Simulation summary

Calculations on a N interstitial (N_i) in B4 ZnO (charge +1, Cs symmetry, local vibrational mode: the highest of 2, mainly a stretch of O-N) with RPBE at r²SCAN's lattice (remark: its lab check passed, but had no case like this) yield a harmonic frequency of 1381 1/cm.
Calculations on the H-N pair (H_i–N_i) in 4H-SiC (4H polytype, charge +1, Cs symmetry, local vibrational mode: the 3rd highest of 5, mainly a stretch of C-N) with PBEsol at r²SCAN's lattice yield a harmonic frequency of 1365 1/cm.
Calculations on Al on Ga's site next to interstitial H in wurtzite GaN (P63mc) (charge +1, Cs symmetry, local vibrational mode: the 2nd highest of 6) with RPBE at r²SCAN's lattice (remark: may lie within the host's longitudinal optical band) yield a harmonic frequency of 744 1/cm.
Calculations on the band of the bend of SiH bonded to three Si (2 modes per cell) at the reacting site after the step GeH4(g) → GeH3* + H* (at neighbouring atoms of two dimers in one row (bare Si and bare Ge)) on clean 2×1-reconstructed Si(001) surface (slab model with a cell area of 2.4 nm²) with rev-vdW-DF2 (remark: the product may have lower forms) yield an intensity-weighted mean harmonic frequency of 596 1/cm.